crystal  symmetry  case  theory  remark  magnetic moment per atom [μB per atom]
CuFeO<sub>4</sub>Sr<sub>2</sub>  No. 38  SL with (m, n) = (1, 1)  r2SCAN  -  0.54
FeRuTa<sub>4</sub>V<sub>2</sub>  No. 123  SL with (m, n) = (1, 1)  WC  -  0.04
V6AlGa  Pm-3  1 + 1 superlattice  HSE06  doubtful  0.50
CoCuF<sub>4</sub>  No. 65  SL with (m, n) = (1, 1)  LDA  doubtful: the run may have ended in a false, metastable or unconverged electronic or spin state  0.54
HfMn<sub>2</sub>Nb  No. 123  -  PBEsol+SOC  -  0.12
CrRu2ZnGa  P4/mmm  1 + 1 superlattice  mBEEF  -  0.29
FeKO<sub>3</sub>  No. 221  -  PBEsol  -  0.78
HfMn<sub>2</sub>Ta  No. 123  -  r2SCAN  -  0.13
FePdNi4  P-3m1  1 + 1 superlattice  LDA  -  0.88
CoFe<sub>4</sub>MnPt<sub>2</sub>  No. 187  SL with (m, n) = (1, 1)  r2SCAN  -  2.28
FeGaMnNi<sub>4</sub>Si  No. 99  SL with (m, n) = (2, 2)  r2SCAN  doubtful: it relaxed to a cell whose proportions differ from the given one's by over 8%  1.05
CoIr<sub>3</sub>NiPt  No. 7  SL with (m, n) = (2, 2)  HSE06  doubtful: the cells may be in different spin or electronic states, so their differences needn't come from the stated change  0.56
HfTiBr6  P-31m  -  HSE06+D3(BJ)  doubtful  0.00
MnPt4Ni3  I4/mmm  -  vdW-DF2  -  0.63
Au<sub>5</sub>Cr  No. 65  -  PBEsol  -  0.69
Co<sub>2</sub>HfMn<sub>2</sub>Zn  No. 44  SL with (m, n) = (1, 1)  PBEsol  not the ground state  0.52
HgNd  No. 221  -  LDA  -  2.00
CoLaNi  No. 74  -  PBEsol  -  0.08
AlCo<sub>4</sub>Fe<sub>2</sub>Ga  No. 123  SL with (m, n) = (1, 1)  HSE06  -  1.30
CoLa<sub>2</sub>Ni  No. 187  SL with (m, n) = (4, 4)  WC  doubtful  0.09
CoGaMnMo  No. 216  -  r2SCAN  doubtful  0.85
Co<sub>2</sub>Mn<sub>4</sub>SiSn  No. 115  SL with (m, n) = (2, 2)  PBEsol  doubtful  0.50
MnPd<sub>2</sub>Si  No. 63  -  MGGAC  -  1.08
AgTi  No. 51  -  v2-sregTM  -  0.58